DFT results

Within PBEsol on r²SCAN geometries, Pt in solid solution in Ni2Si (dinickel silicide) (space group Pnma, No. 62) (rich limits from the elemental reference phases or the onset of spontaneous vacancy formation, neglecting secondary compound phases) (remark: the same calculation in r2SCAN missed its lab check) is found to have an equilibrium activation energy of diffusion by Ni vacancies, from its most stable site (Ni-rich) of 2.45 eV and an equilibrium activation energy of diffusion by Ni vacancies, from its most stable site (Si-rich) of 1.51 eV.

Mo in solid solution in NiSi2 (nickel disilicide) (space group Fm-3m, No. 225) (rich limits from the elemental reference phases or the onset of spontaneous vacancy formation, neglecting secondary compound phases) was studied in r2SCAN meta-GGA (remark: this method missed its lab check; this route is in doubt), where its equilibrium activation energy of diffusion by Ni vacancies, from its most stable site (Ni-rich) equals 5.64 eV and its equilibrium activation energy of diffusion by Ni vacancies, from its most stable site (Si-rich) equals 4.97 eV.